DFT results

According to GGA-PBEsol, GaRuF6 (space group R-3, No. 148) has a largest spin moment on one atom of 0.694 μB.
At the r²SCAN+rVV10 level, CrRbI3 (space group C2/m, No. 12) shows a largest spin moment on one atom of 3.844 μB.
According to GGA-PBEsol, the (1 1 0) Ni3Pt2Fe3Mn2 surface (space group P4mm, No. 99) (thickness t = 5.5 Å) (remark: not the ground state) has a largest spin moment on one atom of 4.086 μB.
At the r²SCAN+D3(BJ) level, Ge2VF8 (space group C2/m, No. 12) shows a largest spin moment on one atom of 0.835 μB.
At the LDA (VWN)+U level, PtMnSe2S2 (space group P2/m, No. 10) (remark: not the ground state) shows a largest spin moment on one atom of 3.743 μB.
According to r²SCAN, the (110) surface of TiVCoAl (space group F-43m) (10.5 Å film) has a largest spin moment on one atom of 2.370 μB.
According to GGA-PBEsol, the (1 0 0) VBaN3 surface (space group Cmcm, No. 63) (thickness t = 8.5 Å) (remark: doubtful) has a largest spin moment on one atom of 0.735 μB.
At the HSE level, the (1 0 1) Gd2O2Te surface (space group I4/mmm, No. 139) (thickness t = 11.2 Å) shows a largest spin moment on one atom of 6.851 μB.